Simulation summary

an orthorhombic HfZrN2(100) slab in Pmmn (d_slab = 4.7 Å) was studied in PBEsol, where its average nearest-neighbor distance equals 2.099 angstrom, its vertical distance between the film's topmost and bottommost nuclei equals 3.036 angstrom and its shortest interatomic distance equals 2.041 angstrom.
rhombohedral Pt4BiSb7 in R3 was studied in PBE, where its formation enthalpy equals -0.43 eV/atom.
a B2 FeRh(110) slab in Pm-3m (d_slab = 6.3 Å) was studied in PBEsol (remark: doubtful), where its density of states within about 0.2 eV of the Fermi energy equals 0.829 states/eV per atom.
The (110) surface of MgCd in Pmma (5.5 Å film) was studied in r²SCAN, where its electron work function equals 4.15 eV.
a monoclinic CrF2(001) slab in P21/c (d_slab = 11.8 Å) was studied in RPBE, where its magnetic moment per atom equals 1.33 μB per atom.
a rhombohedral Zr2CN(11-20) slab in R-3m (d_slab = 8.2 Å) was studied in PBE, where its average nearest-neighbor distance equals 2.214 angstrom, its vertical distance between the film's topmost and bottommost nuclei equals 6.515 angstrom and its shortest interatomic distance equals 2.167 angstrom.
a monoclinic Sc2In2AlN5(100) slab in C2/m (d_slab = 13.7 Å) was studied in r²SCAN, where its average nearest-neighbor distance equals 2.139 angstrom, its vertical distance between the film's topmost and bottommost nuclei equals 12.80 angstrom and its shortest interatomic distance equals 1.879 angstrom.
Within CHGNet 0.3.0 (machine-learned potential), a CuPt-type InAlP2(11-20) slab (d_slab = 8.0 Å) is found to have a surface energy per unit area of 0.36 J m-2.